crystal & symmetry & functional & result \\
\hline
MgIn9Ga2 & P4/mmm & r²SCAN & spectral extent of optical hyperbolicity 0.00 eV; interband ε$_{2}$ averaged over 800–2500 nm 87 \\
Gd1 In1 Zn1 & P6$_{3}$/mmc & r²SCAN & free-carrier plasma energy without interband screening 4.25 eV; smallest principal value of unscreened ħω_p 3.52 eV; lowest plasmon frequency 12.87 eV; solar absorptance of an opaque sample 47 %; daylight transmission at 10 nm thickness 27 %; spectral extent of optical hyperbolicity 0.07 eV \\
As1 Na1 O6 Te1 & P$\bar{3}$1c & r²SCAN & As–O nearest-neighbor distance 1.85 Å; Te–O nearest-neighbor distance 1.93 Å; Na–O nearest-neighbor distance 2.42 Å \\
Y2CoPt3Ga4 & P-4m2 & r²SCAN & E$_{form}$ -0.9 eV per atom \\
Ba4 F2 O3 & C2/m & r²SCAN & hydrostatic bulk modulus 51.9 GPa \\
Ag2 F8 Ga1 Ni1 & P2/m & HSE06 & calculated electronic band gap 0.6 eV \\
Cl4 F1 Rb1 & C2/c & r2SCAN+rVV10 & V$_{zz}$(Rb) -3.53 ×10²¹ V/m²; Rb-site field-gradient asymmetry parameter 0.93; magnitude of C$_{Q}$(Rb) 11.4 MHz; frequency of the uppermost Rb NQR line 6.46 MHz; V$_{zz}$(F) -9.31 ×10²¹ V/m²; F-site field-gradient asymmetry parameter 0.40 \\
Cu1 F6 Ga1 Na1 & C2/c & r2SCAN+U & mean Na Bader volume 8.4 Å³; mean Cu Bader volume 8.9 Å³; mean Ga Bader volume 6.5 Å³; mean F Bader volume 14.7 Å³ \\
Ag2 Ba1 F6 Pd1 & C2/m & r2SCAN with spin–orbit coupling & magnitude of the valence-band spin splitting 0.00 meV; α (VB spin splitting) 0.00 eV Å; conduction-band spin splitting 0.00 meV; conduction-band spin-splitting constant α 0.00 eV Å \\
Ge2 Ru2 Sm3 & Pbcm & r²SCAN & mean Bader charge on samarium atoms 1.38 e; mean Bader charge on ruthenium atoms -1.14 e; mean Bader charge on germanium atoms -0.93 e \\
Cu1 Ge3 La2 & Fmmm & r²SCAN & spectral position of the reflectivity minimum 500 nm; reflectance at the local minimum of the reflection spectrum 43 % \\
Cu1 La3 Se6 & P2$_{1}$/m & r2SCAN+rVV10 shifted to the HSE06 gap & static refractive index n(0) 3.02; ε$_{inf}$ 9.09; n(589 nm) 4.55; static electronic birefringence 0.909; birefringence value (Δn) at λ = 589 nm 3.858; threshold energy for direct absorption of 1 per micrometer 1.88 eV \\